crystal, case, method, remark, "core-level Hf 4f7/2 binding energy (from the vacuum level of the adsorbate-free surface, calibrated to one measured line) [eV]"
"hydroxylated monoclinic HfO2(-111), with 2.3 terminal OH and 2.3 bridging OH per nm²", "surface Hf atom (bonded to 6 O, and to Cl of the adsorbate; 1.5 Å below the adsorbate-free surface's top heavy atom) beside reacted HCl (split into Cl (on Hf) and H (on O)), coverage 0.76 per nm²", PBEsol ΔSCF on r2SCAN+rVV10 geometries, "its lab check passed, but had no case like this; its calibration, in a metal, may not carry over; other products may be lower; less sure for a transition metal in a compound", 21.05